DFT results

formula & space group & system & functional & theoretical bandgap [eV] \\
\hline
TiMoAl$_{2}$(010) surface & Imm2, #44 & film 8.4 angstroms in thickness & r2SCAN+D3(BJ)-ATM & 0.00 \\